DFT results

Within r2SCAN+rVV10, SnGeTeS (space group R3m, #160) is found to have a bulk elastic modulus of 37 GPa. Within r2SCAN, Zn$_{2}$Mo$_{3}$O$_{8}$ (space group R$\bar{3}$m, #166) is found to have a bulk elastic modulus of 181 GPa.